Calculated properties

We ran r²SCAN on the a-Si0.6Y0.4O1.54N0.17–4H-SiC interface (remark: a learned potential made the glass) and found that its insulator mass density ρ is 3.48 g/cm3 and its insulator ε∞ is 2.92.
When the a-Y0.7Al0.3O0.91N0.39–4H-SiC interface is calculated with r²SCAN (remark: a learned potential made the glass), the insulator mass density ρ is 4.47 g/cm3 and the insulator ε∞ is 4.16.
When the a-Si0.8Al0.2O0.76N0.76–4H-SiC interface is calculated with r²SCAN (remark: a learned potential made the glass), the insulator mass density ρ is 2.58 g/cm3 and the insulator ε∞ is 2.96.
We ran r²SCAN on the a-BTaO4–GaN interface (remark: a learned potential made the glass) and found that its insulator mass density ρ is 4.90 g/cm3 and its insulator ε∞ is 3.14.
When the a-ZrO1.22N0.52–GaN interface is calculated with r²SCAN (remark: a learned potential made the glass), the insulator mass density ρ is 5.44 g/cm3 and the insulator ε∞ is 5.66.
We ran r²SCAN on the a-Al0.5La0.5O0.91N0.39–GaN interface (remark: a learned potential made the glass) and found that its insulator mass density ρ is 4.84 g/cm3 and its insulator ε∞ is 4.09.
We ran r²SCAN on the a-Zr0.6Si0.4O2–4H-SiC interface (remark: a learned potential made the glass) and found that its insulator mass density ρ is 3.83 g/cm3 and its insulator ε∞ is 3.32.